{"compound": "Mo2S2SeTe", "system": "P-for-S substitution (P_S) (site 1 of 2) in a sheet, 1/12 substitution", "method": "DFT-LDA", "remark": "doubtful", "electron work function [eV]": 5.2}